Computed values

Calculations on SrCd$_{2}$Te$_{2}$O$_{7}$ (C2) (element: Cd) with r²SCAN-L yield a change of ¹¹³Cd's mean shielding with volume of 8.08 ppm per % and a largest ¹¹³Cd shielding span of 452 ppm.